First-principles data

| formula | space group | functional | remark | E_mix (ref. RuAl and RuSi, both Pm-3m) [meV atom⁻¹] |
|---|---|---|---|---|
| Ru4Al3Si | Im-3m | DFT-r2SCAN | doubtful: it includes the strain energy of another functional's geometry | -48.68 |